First-principles data

monoclinic vanadium dioxide [P2_1/c, No. 14] by r²SCAN → formation enthalpy -2.64 eV/atom [measured: formation enthalpy -717.6 kJ/mol (alpha, monoclinic, 298 K)]
Ca2MnO4 [I41/acd] by r²SCAN → formation enthalpy -2.82 eV/atom
LaGeSb [Cmcm, No. 63] by rev-vdW-DF2 → formation enthalpy -0.85 eV/atom
Ga2GeSe [I-42d, No. 122] by r2SCANh → formation enthalpy -0.37 eV/atom
Ho5Tl2Sb2 [Cmce, No. 64] by PBEsol → formation enthalpy -0.76 eV/atom
Sb4O5Cl2 [P2_1/c, No. 14] by rev-vdW-DF2 → formation enthalpy -1.35 eV/atom [measured: formation enthalpy -354.5 kcal/mol (298 K)]
Cs2Sr(CO3)2 [R-3m, No. 166] by HSE06 → formation enthalpy -2.04 eV/atom
wolframite-type ScNbO4 [P2/c] by r²SCAN → formation enthalpy -3.36 eV/atom
nitratine (sodium nitrate) by rev-vdW-DF2 → formation enthalpy -1.04 eV/atom [measured: formation enthalpy -111.54 kcal/mol (soda niter, 298 K)]
Cs3BS3 [P21/c] by r²SCAN → formation enthalpy -1.25 eV/atom
Cu3Au-type LiAu3 by r²SCAN → formation enthalpy -0.37 eV/atom
In5Sn2Bi5 [C2/m, No. 12] by r2SCAN+rVV10 → formation enthalpy 0.09 eV/atom
LiGaSe2 [Pna21] by HSE06 → formation enthalpy -1.04 eV/atom
Li2NiMn3O8 [R-3m, No. 166] by r2SCAN+U → formation enthalpy -1.95 eV/atom
tetragonal copper(II) chromite [I4_1/amd, No. 141] by r2SCAN+U → formation enthalpy -1.92 eV/atom [measured: formation enthalpy -1293.3 kJ/mol, or -1.9149 eV/atom (tetragonal, 298 K)]
ZnGeBiAs [I2_12_12_1, No. 24] by r2SCAN+rVV10 → formation enthalpy 0.02 eV/atom